Computed values

[DFT-r2SCAN] CsNaHfF6 (space group P-31c, No. 163): d_NN(Hf–F) = 2.01 Å, d_NN(Na–F) = 2.30 Å, d_NN(Cs–F) = 3.02 Å